First-principles data

crystal & space group & system & theory & remark & vacuum work function [eV] \\
\hline
trigonal lithium chromium selenide (LiCrSe2) & P-3m1 & (10-10) slab, 9.5 Å thick film & DFT (PBEsol) & - & 5.08 \\
intermetallic Ta7Cr6 & - & (10-11) film, about 8 Å thick, with cobalt in place of the outermost chromium & DFT (PBEsol) & - & 4.30 \\
iron digermanide & - & (100) film, ~9 Å thick & hybrid DFT (HSE06) & doubtful & 4.82 \\
(100)-oriented tetragonal intermetallic Y2Pt2In surface & P4/mbm & 11.5 Å thick film & WC & - & 2.82 \\
(10-10)-oriented hexagonal intermetallic ZrCu2Ga surface & P6_3/mmc & 10.8 Å thick film & hybrid DFT (HSE06) & - & 3.47 \\
(100)-oriented orthorhombic Ag2F5H2 surface & Immm & 5.3 Å thick film & hybrid DFT (HSE06) & - & 7.45 \\
(11-20)-oriented hexagonal intermetallic Mg4IrPtIn2 surface & P-6m2 & 11.5 Å thick film & r²SCAN+SOC & - & 4.26 \\
intermetallic Y3Ag8 & - & (001) film, ~11 Å slab cut parallel to {210} of the cubic parent structure, with Li occupying the outermost Ag sites & DFT (PBEsol) & - & 3.20 \\
Li2Ta3N5 & C2/m & (110) surface, 7.7 Å film & DFT (PBEsol) & - & 3.05 \\
(100)-oriented tetragonal intermetallic PdZn8 surface & I4/mmm & 8.1 Å thick film & DFT (r2SCAN) & - & 3.95 \\
intermetallic TiAu2Al & - & (110) film, about 9 Å thick, with thallium in place of the outermost aluminum & TASK & - & 3.89 \\
tetragonal lanthanum ruthenium nickel arsenide (LaRuNiAs2) & P4/nmm & (100) slab, 8.5 Å thick film & DFT (r2SCAN) & - & 3.97 \\
cubic titanium indium oxide (Ti6In2O) & Fm-3m & (111) slab, 9.5 Å thick film & hybrid DFT (HSE06) & - & 4.55 \\
(010)-oriented orthorhombic intermetallic Ti2AgAl3 surface & Cmmm & 12.4 Å thick film & DFT (PBEsol) & - & 4.19 \\
(100)-oriented orthorhombic intermetallic La3Co surface & Pnma & 6.9 Å thick film & SOGGA & - & 2.76 \\
hexagonal magnesium zinc aluminum germanide (Mg3ZnAl3Ge2) & P-62m & (10-10) slab, 17.5 Å thick film & r²SCAN-L & - & 3.76 \\
(100)-oriented tetragonal intermetallic MoPd3 surface & I4/mmm & 5.7 Å thick film & DFT (LDA) & - & 5.09 \\
monoclinic calcium zinc silicide (Ca3Zn2Si4) & C2/m & (001) slab, 16.2 Å thick film & DFT (LDA) & - & 4.01 \\
(010)-oriented orthorhombic intermetallic MnFe3Co2 surface & Cmmm & 11.9 Å thick film & DFT (PBEsol) & - & 4.95 \\
(110)-oriented tetragonal intermetallic V3Ru2 surface & P4/mmm & 8.4 Å thick film & vdW-DF3-opt1 & - & 4.86 \\
monoclinic yttrium aluminum chloride (Y4AlCl5) & C2/m & (010) slab, 7.5 Å thick film & DFT (PBEsol) & - & 3.09 \\
HfFeRhAl & F-43m & (110) surface, 4.3 Å film & hybrid DFT (HSE06) & doubtful & 3.90 \\
(101)-oriented tetragonal intermetallic YCu4Al2 surface & I4/mmm & 11.9 Å thick film & vdW-DF3-opt2 & - & 4.86 \\
tetragonal strontium lanthanum tin oxide (Sr2La4Sn3O2) & I4/mmm & (101) slab, 9.7 Å thick film & vdW-DF-C09 & - & 2.04 \\